DFT results

TiRuP (space group Pnma); DFT-r2SCAN; 3d-projected local density of states at the Fermi level per eV per titanium atom: 1.12; 4d-projected local density of states at the Fermi level per eV per ruthenium atom: 0.76; 3p-projected local density of states at the Fermi level per eV per phosphorus atom: 0.14
Nb₄Cr₅MnFe₂ (space group Amm2); DFT-r2SCAN; 4d-projected local density of states at the Fermi level per eV per niobium atom: 0.76; 3d-projected local density of states at the Fermi level per eV per chromium atom: 0.86; 3d-projected local density of states at the Fermi level per eV per manganese atom: 0.64; 3d-projected local density of states at the Fermi level per eV per iron atom: 0.76